DFT results

compound, symmetry, functional, hole mass (harmonic mean over directions) [m_e]
HfZr3O8, P2/m, optB86b-vdW, 1.985
Ga2In2Te5Se, Cm, r2SCAN+D4+SOC, 0.567